{"compound": "amorphous Al56Si29Zr15 oxynitride with 33% N", "method": "r2SCAN+rVV10", "remark": "a learned potential made the glass", "density [g/cm³]": 3.423, "Young's modulus [GPa]": 152, "average cation CN": 4.47, "bond length (mean) [angstrom]": 1.864, "ΔE_f [eV atom⁻¹]": -2.52}
{"compound": "amorphous Si77Y23 oxide", "method": "r2SCAN with HSE06's shift", "remark": "a learned potential made the glass", "calculated Tauc gap [eV]": 6.65, "n(633 nm)": 1.594}
{"compound": "glassy HfO2-Al2O3-ZrO2 (34.5 mol% ZrO2 and 19 mol% Al2O3, balance HfO2)", "method": "r²SCAN", "remark": "a learned potential made the glass", "static relative permittivity": 18.1}
{"compound": "glassy Sb0.6Te0.4", "method": "r2SCAN+rVV10", "remark": "a learned potential made the glass", "density [g/cm³]": 6.004, "Young's modulus [GPa]": 24.0, "⟨CN⟩": 2.79, "ΔE_f [eV atom⁻¹]": 0.0497}
{"compound": "amorphous Hf47Al31Si22 oxide", "method": "r2SCAN with HSE06's shift", "remark": "a learned potential made the glass", "calculated Tauc gap [eV]": 5.82, "n(633 nm)": 1.857}
{"compound": "glassy Ge14Sb29Se44Te13", "method": "r2SCAN with HSE06's shift", "remark": "a learned potential made the glass; this method failed a lab check: Tauc gap, between like materials", "calculated Tauc gap [eV]": 1.06}
{"compound": "amorphous Hf89Y11 oxide", "method": "r2SCAN with HSE06's shift", "remark": "a learned potential made the glass", "calculated Tauc gap [eV]": 5.42, "n(633 nm)": 2.094}
{"compound": "glassy Ga30S63Sb7", "method": "r2SCAN+rVV10", "remark": "a learned potential made the glass", "density [g/cm³]": 3.385, "Young's modulus [GPa]": 32.2, "bond length (mean) [angstrom]": 2.330, "ΔE_f [eV atom⁻¹]": -0.528}
{"compound": "glassy Si0.54La0.18Zr0.15Al0.13OxNy (N/(N+O) = 0.32)", "method": "r2SCAN+rVV10", "remark": "a learned potential made the glass", "density [g/cm³]": 4.011, "Young's modulus [GPa]": 118, "average cation CN": 4.94, "bond length (mean) [angstrom]": 2.015, "ΔE_f [eV atom⁻¹]": -2.61}
{"compound": "glassy In2O3-SiO2-GeO2 (34.2 mol% In2O3 and 29.5 mol% GeO2, balance SiO2)", "method": "r2SCAN with HSE06's shift", "remark": "a learned potential made the glass", "calculated Tauc gap [eV]": 3.20, "n(633 nm)": 1.853}
{"compound": "amorphous Si56Ba31Zr13 oxynitride with 14% N", "method": "r2SCAN with HSE06's shift", "remark": "a learned potential made the glass", "calculated Tauc gap [eV]": 4.64, "n(633 nm)": 1.748}
{"compound": "amorphous Ta80Ti13Si7 oxide", "method": "r2SCAN+rVV10", "remark": "a learned potential made the glass", "density [g/cm³]": 6.741, "Young's modulus [GPa]": 89.7, "average cation CN": 5.49, "bond length (mean) [angstrom]": 1.932, "ΔE_f [eV atom⁻¹]": -3.04}
{"compound": "glassy Ta2O5-BaO-GeO2 (39.7 mol% BaO and 18.4 mol% GeO2, balance Ta2O5)", "method": "r²SCAN", "remark": "a learned potential made the glass", "static relative permittivity": 15.4}
{"compound": "amorphous La65Ti27Hf8 oxide", "method": "r2SCAN with HSE06's shift", "remark": "a learned potential made the glass", "calculated Tauc gap [eV]": 4.75, "n(633 nm)": 2.106}
{"compound": "amorphous Y83Si17 oxynitride with 43% N", "method": "r²SCAN", "remark": "a learned potential made the glass", "static relative permittivity": 18.7}
{"compound": "amorphous In61Ga39 oxide", "method": "r2SCAN with HSE06's shift", "remark": "a learned potential made the glass", "n(633 nm)": 2.063}
{"compound": "glassy B0.51Si0.27Al0.22OxNy (N/(N+O) = 0.34)", "method": "r2SCAN with HSE06's shift", "remark": "a learned potential made the glass", "calculated Tauc gap [eV]": 5.44, "n(633 nm)": 1.692}
{"compound": "melt-quenched amorphous B16Fe66Zr18", "method": "r²SCAN", "remark": "a learned potential made the glass", "density [g/cm³]": 7.161, "⟨CN⟩": 12.0, "bond length (mean) [angstrom]": 2.610, "ΔE_f [eV atom⁻¹]": -0.0154}
{"compound": "glassy Si0.78B0.22OxNy (N/(N+O) = 0.11)", "method": "r2SCAN with HSE06's shift", "remark": "a learned potential made the glass", "calculated Tauc gap [eV]": 6.80, "n(633 nm)": 1.496}
{"compound": "glassy Si0.94Zr0.06OxNy (N/(N+O) = 0.28)", "method": "r²SCAN", "remark": "a learned potential made the glass", "static relative permittivity": 5.57}
{"compound": "glassy Si0.62Sr0.38OxNy (N/(N+O) = 0.19)", "method": "r²SCAN", "remark": "a learned potential made the glass", "static relative permittivity": 8.57}
{"compound": "melt-quenched amorphous Nb7Ni62Ti14Zr17", "method": "r²SCAN", "remark": "a learned potential made the glass", "density [g/cm³]": 7.845, "⟨CN⟩": 12.1, "bond length (mean) [angstrom]": 2.683, "ΔE_f [eV atom⁻¹]": -0.291}
{"compound": "amorphous Ta86Zn14 oxide", "method": "r²SCAN", "remark": "a learned potential made the glass", "static relative permittivity": 19.3}
{"compound": "glassy MgO-SiO2-TiO2 (37 mol% SiO2 and 9 mol% TiO2, balance MgO)", "method": "a learned potential", "density [g/cm³]": 2.818, "total atomic number density [atoms/nm³]": 81.56, "average cation coordination": 4.61}